We ran B3LYP-D4/C-PCM with no outer waters on the triply charged cation [Bi(C2H8NO)(OH)(H2O)5]³⁺ in water (distorted pentagonal bipyramidal, singlet, ligand bound by 1 alcohol OH, protonated at amine N and coordinated alcohol O; ligand, in any protonation state: ethanolamine) and found that its bond length from Bi to the ligand's alcohol OH is 2.519 Å, its Bi–O(hydroxide) bond distance is 2.145 Å, its length of the shortest Bi–OH₂ bond is 2.473 Å and its longest Bi–water bond distance is 2.823 Å.